Computed values

Compound  Symmetry  System  Method  Seebeck coefficient with 10¹⁹ holes per cm³ at 300 K from the bands alone [μV/K]  Conductivity mass with 10¹⁹ holes per cm³ at 300 K [mₑ]  Complexity factor with 10¹⁹ holes per cm³ at 300 K  Peak power factor with holes at 300 K for 10 fs [μW/(cm K²)]  Peak power factor with holes at 300 K for 10 fs along the best axis [μW/(cm K²)]  Ratio of the best axis's peak power factor with holes at 300 K to the worst axis's at that doping
Ag3CuSi2Te6  P1, #1  temperature: 300, bands: hse06, doping: 19  Boltzmann transport at a constant relaxation time (r2SCAN's bands fitted to HSE06's, with spin-orbit coupling)  202  0.37  1.4  4.3  6.3  3.1
SrZrN2  R-3m, #166  temperature: 300, bands: hse06, doping: 19  Boltzmann transport at a constant relaxation time (r2SCAN's bands fitted to HSE06's, with spin-orbit coupling)  270  0.57  1.7  6.5  8.1  2.6